First-principles data

- 4H-SiC [P63mc], substitutional Cl impurity at the C site (Cl(C)), 4H phase, defect on the C h site, charge state +3, without free-carrier scattering, orientationally averaged: HSE06 (partly with r2SCAN force constants) + T-matrix and Boltzmann transport (remark: the same calculation in r2SCAN missed its lab check on dopants that give free carriers; the defect's scattering is probably a little low; from a small supercell, whose images affect the defect strongly) κ_ph (T = 300 K, n_def = 1 × 10¹⁷ cm⁻³) 470 W/(m K), lattice thermal conductivity (LTC) with 1 × 10^18 defects/cm^3 at T = 300 K 461 W/(m K), lattice thermal conductivity (LTC) with 1 × 10^19 defects/cm^3 at T = 300 K 398 W/(m K), κ_ph (T = 300 K, N_def = 1 × 10²⁰ cm⁻³) 239 W/(m K), phononic thermal conductivity at 300 K with 1 × 10²¹ defects per cubic centimetre 108 W/(m K)